Simulation summary

According to r2SCAN+U, CsMnCl₃·2H₂O [Pcca] has a Pugh's ratio B/G of 2.18, a v_l of 3.29 km/s, a transverse sound velocity of 1.75 km/s, a Debye sound velocity v_D of 1.96 km/s, a θ_D of 226 K and a κ_L,min of 0.57 W/m-K.